First-principles data

| compound | case | functional | remark | ΔE_vac (adsorbate-covered minus adsorbate-free surface) [eV] |
|---|---|---|---|---|
| (101) surface of α-cristobalite SiO₂ with a single-silanol density of 4.9 nm⁻² | adsorbed product of the step O-Mo(NMe2)3* + H2O → O-Mo(NMe2)2(OH)* + HNMe2 (earlier: Mo(NMe2)4 binds at O-H and loses NMe2 as HNMe2), coverage 0.61 per nm² | r2SCAN on r2SCAN+rVV10 geometries | not fully relaxed in its magnetic state; the product may have lower forms | -0.70 |
| (11̄02) face of alpha-phase Al₂O₃, hydroxylated to 4.1 terminally bound and 4.1 bridge-bonded OH per nm² | reacted AlMe3 (split into C2H6Al (on Al and O) and CH3 (on Al)), coverage 0.82 per nm² | r2SCAN on r2SCAN+rVV10 geometries | other products may be lower | 0.06 |
| bare β-Ga2O3(010) | reacted WF6 (split into F5W (on Ga and O) and F (on Ga)), coverage 0.73 per nm² | r2SCAN on r2SCAN+rVV10 geometries | the surface is metastable, as it has a lower form; other products may be lower | 0.84 |
| Si(111), with one H on each top Si atom | intact adsorbed TaF5, coverage 0.87 per nm² | r2SCAN on r2SCAN+rVV10 geometries | - | 0.39 |
| bare bixbyite In2O3(111) | intact adsorbed Hf(NMe2)4, coverage 0.56 per nm² | r2SCAN on r2SCAN+rVV10 geometries | - | -0.66 |
| hydroxylated wurtzite ZnO(101̄0) with 3.0 on-top OH, 3.0 μ-OH and 3.0 H₂O per square nanometre | reacted EtSH (split into C2H5S (on Zn) and H2O (with OH from the slab, with no bond to the surface)), coverage 0.75 per nm² | r2SCAN on r2SCAN+rVV10 geometries | other products may be lower | 0.20 |
| hydroxylated monoclinic HfO2(-111), with 2.3 terminal OH and 2.3 bridging OH per nm² | reacted PCl3 (split into Cl2P (on Hf and O) and Cl (on Hf)), coverage 0.76 per nm² | r2SCAN on r2SCAN+rVV10 geometries | other products may be lower | 0.44 |
| bare anatase-phase TiO₂ (101) substrate | intact adsorbed SiH3(NiPr2), coverage 0.86 per nm² | r2SCAN on r2SCAN+rVV10 geometries | - | -0.65 |
| amorphous Ta₂O₅ with 4.7 OH groups/nm² | adsorbed product of the step O-H* + Zr(NEtMe)4 → O-Zr(NEtMe)3* + HNEtMe, coverage 0.79 per nm² | r2SCAN on r2SCAN+rVV10 geometries | one small patch, and a learned potential made the glass; the surface is metastable, as it has a lower form; the product may have lower forms | -0.23 |
| amorphous InGaZnO4 with 6.9 OH per nm² | intact adsorbed SiH3(NiPr2), coverage 0.86 per nm² | r2SCAN on r2SCAN+rVV10 geometries | one small patch, and a learned potential made the glass; the surface is metastable, as it has a lower form | -0.37 |
| Ge(100)-(2×1), with one SH and one H on each dimer, and every SH on the same side of the row | adsorbed product of the step S-H* + AlMe3 → S-AlMe2* + CH4, coverage 0.78 per nm² | r2SCAN on r2SCAN+rVV10 geometries | the product may have lower forms | -0.01 |
| non-crystalline Si₂N₂O with 1.7 NH₂, 3.4 OH and 3.4 NH terminations per nm² | intact adsorbed GaMe3, coverage 0.85 per nm² | r2SCAN on r2SCAN+rVV10 geometries | one small patch, and a learned potential made the glass; the surface is metastable, as it has a lower form | 0.38 |